When H at the (20-21)[1-210] symmetric tilt grain boundary in hcp Ru (1.39 solute atoms per nm²) is calculated with DFT (r2SCAN) (remark: this method missed its lab check), the ΔE_seg of the lowest-energy segregation site vs. the most stable bulk Ru site (negative = favourable) is -0.25 eV.